First-principles data

| compound | symmetry | method | high-frequency relative permittivity | min ω_opt(Γ) [cm⁻¹] | maximum phonon frequency ω_max at Γ (with NAC) [cm⁻¹] | mean polar phonon frequency [cm⁻¹] |
|---|---|---|---|---|---|---|
| orthorhombic InLiO2 | Pna21 | r²SCAN | 3.69 | 79 | 677 | 326 |